DFT results

Task: estimate the r²SCAN+rVV10 result for Ca3PdSb3 (space group C2/m).
Answer: mean atoms-in-molecules (AIM) charge on Ca 1.38 e, mean atoms-in-molecules (AIM) charge on Pd -0.78 e and mean atoms-in-molecules (AIM) charge on Sb -1.12 e

Task: estimate the r²SCAN result for K4UO2(PO4)2 (space group No. 137).
Answer: mean atoms-in-molecules (AIM) charge on K 0.88 e, mean atoms-in-molecules (AIM) charge on U 3.09 e, mean atoms-in-molecules (AIM) charge on P 3.84 e and mean atoms-in-molecules (AIM) charge on O -1.43 e

Q: What does r²SCAN give for Y8C3Te2 (space group No. 2)?
A: The mean atoms-in-molecules (AIM) charge on Y is 1.34 e, the mean atoms-in-molecules (AIM) charge on C is -2.46 e and the mean atoms-in-molecules (AIM) charge on Te is -1.67 e.

Q: What does r²SCAN give for La2RuPd3Ge4 (space group No. 115)?
A: The mean atoms-in-molecules (AIM) charge on La is 1.61 e, the mean atoms-in-molecules (AIM) charge on Ru is -0.51 e, the mean atoms-in-molecules (AIM) charge on Pd is -0.79 e and the mean atoms-in-molecules (AIM) charge on Ge is -0.08 e.

Q: What does r²SCAN give for Li2SiAs2 (space group No. 72)?
A: The mean atoms-in-molecules (AIM) charge on Li is 0.88 e, the mean atoms-in-molecules (AIM) charge on Si is 1.20 e and the mean atoms-in-molecules (AIM) charge on As is -1.49 e.

Q: What does r²SCAN+rVV10 give for Hg3Nb2(SO4)F10 (space group No. 43)?
A: The mean atoms-in-molecules (AIM) charge on Hg is 0.58 e, the mean atoms-in-molecules (AIM) charge on Nb is 3.13 e, the mean atoms-in-molecules (AIM) charge on S is 4.12 e, the mean atoms-in-molecules (AIM) charge on O is -1.37 e and the mean atoms-in-molecules (AIM) charge on F is -0.66 e.

Q: What does r²SCAN give for Ca2Pd2As (space group No. 71)?
A: The mean atoms-in-molecules (AIM) charge on Ca is 1.38 e, the mean atoms-in-molecules (AIM) charge on Pd is -0.92 e and the mean atoms-in-molecules (AIM) charge on As is -0.93 e.

Task: estimate the r²SCAN+rVV10 result for KLaSnSe4 (space group No. 4).
Answer: mean atoms-in-molecules (AIM) charge on K 0.84 e, mean atoms-in-molecules (AIM) charge on La 1.87 e, mean atoms-in-molecules (AIM) charge on Sn 1.22 e and mean atoms-in-molecules (AIM) charge on Se -0.98 e

Q: What does r²SCAN give for V3AuC (space group No. 221)?
A: The mean atoms-in-molecules (AIM) charge on V is 1.24 e, the mean atoms-in-molecules (AIM) charge on Au is -1.68 e and the mean atoms-in-molecules (AIM) charge on C is -2.05 e.

Q: What does r²SCAN give for Pd5PbSb (space group P4/mmm)?
A: The mean atoms-in-molecules (AIM) charge on Pd is -0.24 e, the mean atoms-in-molecules (AIM) charge on Pb is 0.59 e and the mean atoms-in-molecules (AIM) charge on Sb is 0.61 e.

Task: estimate the r²SCAN result for MgFe6Al6 (space group No. 71).
Answer: mean atoms-in-molecules (AIM) charge on Mg 1.62 e, mean atoms-in-molecules (AIM) charge on Fe -1.30 e and mean atoms-in-molecules (AIM) charge on Al 1.03 e

Task: estimate the r²SCAN result for Sr2Ca2Ni3C5 (space group No. 12).
Answer: mean atoms-in-molecules (AIM) charge on Sr 1.37 e, mean atoms-in-molecules (AIM) charge on Ca 1.45 e, mean atoms-in-molecules (AIM) charge on Ni -0.21 e and mean atoms-in-molecules (AIM) charge on C -1.01 e

Q: What does r²SCAN+rVV10 give for C14H10BrF3O4 (space group No. 2)?
A: The mean atoms-in-molecules (AIM) charge on C is 0.44 e, the mean atoms-in-molecules (AIM) charge on H is 0.08 e, the mean atoms-in-molecules (AIM) charge on O is -1.19 e, the mean atoms-in-molecules (AIM) charge on Br is -0.17 e and the mean atoms-in-molecules (AIM) charge on F is -0.68 e.

Q: What does r²SCAN give for ErZnIn (space group No. 194)?
A: The mean atoms-in-molecules (AIM) charge on Er is 1.46 e, the mean atoms-in-molecules (AIM) charge on Zn is -0.54 e and the mean atoms-in-molecules (AIM) charge on In is -0.91 e.

Q: What does r²SCAN give for Ba2Cu12Zn5 (space group No. 166)?
A: The mean atoms-in-molecules (AIM) charge on Ba is 1.17 e, the mean atoms-in-molecules (AIM) charge on Cu is -0.22 e and the mean atoms-in-molecules (AIM) charge on Zn is 0.07 e.

Q: What does r²SCAN give for ZnCrN2 (space group No. 122)?
A: The mean atoms-in-molecules (AIM) charge on Zn is 1.12 e, the mean atoms-in-molecules (AIM) charge on Cr is 1.70 e and the mean atoms-in-molecules (AIM) charge on N is -1.41 e.

Q: What does r²SCAN give for CaTiVIr2 (space group No. 119)?
A: The mean atoms-in-molecules (AIM) charge on Ca is 1.41 e, the mean atoms-in-molecules (AIM) charge on Ti is 1.40 e, the mean atoms-in-molecules (AIM) charge on V is 1.06 e and the mean atoms-in-molecules (AIM) charge on Ir is -1.94 e.

Q: What does r²SCAN+rVV10 give for Cs2BaPb2Se4 (space group No. 12)?
A: The mean atoms-in-molecules (AIM) charge on Cs is 0.79 e, the mean atoms-in-molecules (AIM) charge on Ba is 1.42 e, the mean atoms-in-molecules (AIM) charge on Pb is 0.66 e and the mean atoms-in-molecules (AIM) charge on Se is -1.08 e.

Q: What does r²SCAN give for CeNiSi (space group I41md)?
A: The mean atoms-in-molecules (AIM) charge on Ce is 1.49 e, the mean atoms-in-molecules (AIM) charge on Ni is -0.80 e and the mean atoms-in-molecules (AIM) charge on Si is -0.69 e.

Task: estimate the r²SCAN result for Y5Zn4Al (space group P4/mmm).
Answer: mean atoms-in-molecules (AIM) charge on Y 1.46 e, mean atoms-in-molecules (AIM) charge on Zn -1.46 e and mean atoms-in-molecules (AIM) charge on Al -1.46 e

Task: estimate the r²SCAN+rVV10 result for Cs2CuScCl6 (space group No. 225).
Answer: mean atoms-in-molecules (AIM) charge on Cs 0.87 e, mean atoms-in-molecules (AIM) charge on Cu 0.75 e, mean atoms-in-molecules (AIM) charge on Sc 1.99 e and mean atoms-in-molecules (AIM) charge on Cl -0.74 e

Task: estimate the r²SCAN result for Li3Cu4Ga2 (space group No. 164).
Answer: mean atoms-in-molecules (AIM) charge on Li 0.84 e, mean atoms-in-molecules (AIM) charge on Cu -0.50 e and mean atoms-in-molecules (AIM) charge on Ga -0.26 e

Task: estimate the r²SCAN result for Y6PN2S3 (space group No. 12).
Answer: mean atoms-in-molecules (AIM) charge on Y 1.80 e, mean atoms-in-molecules (AIM) charge on P -2.00 e, mean atoms-in-molecules (AIM) charge on N -2.07 e and mean atoms-in-molecules (AIM) charge on S -1.55 e

Q: What does r²SCAN give for Ti3Fe2Ag (space group No. 123)?
A: The mean atoms-in-molecules (AIM) charge on Ti is 1.21 e, the mean atoms-in-molecules (AIM) charge on Fe is -1.32 e and the mean atoms-in-molecules (AIM) charge on Ag is -0.97 e.

Q: What does r²SCAN give for Cu3Ga (space group No. 221)?
A: The mean atoms-in-molecules (AIM) charge on Cu is -0.08 e and the mean atoms-in-molecules (AIM) charge on Ga is 0.24 e.

Task: estimate the r²SCAN result for TiRh4 (space group I4/m).
Answer: mean atoms-in-molecules (AIM) charge on Ti 1.54 e and mean atoms-in-molecules (AIM) charge on Rh -0.39 e

Q: What does r²SCAN give for BaSr2In (space group No. 71)?
A: The mean atoms-in-molecules (AIM) charge on Ba is 0.96 e, the mean atoms-in-molecules (AIM) charge on Sr is 0.62 e and the mean atoms-in-molecules (AIM) charge on In is -2.18 e.

Task: estimate the r²SCAN+U result for CaMgVF6 (space group No. 163).
Answer: mean atoms-in-molecules (AIM) charge on Ca 1.71 e, mean atoms-in-molecules (AIM) charge on Mg 1.79 e, mean atoms-in-molecules (AIM) charge on V 1.61 e and mean atoms-in-molecules (AIM) charge on F -0.85 e

Task: estimate the r²SCAN+rVV10 result for zirconium diselenide (space group No. 187).
Answer: mean atoms-in-molecules (AIM) charge on Zr 1.98 e and mean atoms-in-molecules (AIM) charge on Se -0.99 e

Task: estimate the r²SCAN result for Ba3PbF8 (space group No. 139).
Answer: mean atoms-in-molecules (AIM) charge on Ba 1.72 e, mean atoms-in-molecules (AIM) charge on Pb 1.62 e and mean atoms-in-molecules (AIM) charge on F -0.85 e

Q: What does r²SCAN give for Sc2Mg5Al (space group No. 38)?
A: The mean atoms-in-molecules (AIM) charge on Sc is 1.05 e and the mean atoms-in-molecules (AIM) charge on Al is -2.95 e.

Q: What does r²SCAN give for Tl2PaF7 (space group No. 15)?
A: The mean atoms-in-molecules (AIM) charge on Tl is 0.92 e, the mean atoms-in-molecules (AIM) charge on Pa is 3.31 e and the mean atoms-in-molecules (AIM) charge on F is -0.74 e.